Computed values

According to r2SCAN+rVV10 shifted to the HSE06 gap, triclinic C17H16OS (P-1) has a threshold energy for direct absorption of 1 per micrometer of 4.52 eV, a calculated onset–gap separation (E_onset − E_gap) of 0.10 eV, a threshold energy for direct absorption of 10 per micrometer of 5.25 eV, an α_dir(589 nm) of 0.00 per μm and a maximum theoretical PV efficiency for a 0.5-micrometer-thick absorber (direct absorption only) of 0.0 %.